DFT results

compound & case & functional & remark & reaction energy of the ligand's uptake [eV] \\
\hline
amorphous form of AlF$_{3}$ & reaction Al* + F* + Zn(C2H5)2(g) → Al(C2H5)* + ZnF(C2H5)(g) at a top Al atom (originally bonded to 5 F), 1.39 nm² surface cell & ωB97M-V//r2SCAN+rVV10 & not checked against measurements; one site of one small amorphous model & 0.65 \\